Computed values

Within HSE06, GdV2O4 (Imma) is found to have a maximum magnetic moment on an individual atom of 6.84 μB, a net magnetization of 1.02 T and an energy of the lowest non-ferromagnetic order relative to the ferromagnetic state of -63 meV per magnetic atom.
Within r²SCAN, TiCoPt (I4mm) is found to have a maximum magnetic moment on an individual atom of 1.72 μB, a net magnetization of 0.36 T, a spin polarization ratio at the Fermi energy (absolute value) of 36 % and an energy of the lowest non-ferromagnetic order relative to the ferromagnetic state of 16 meV per magnetic atom.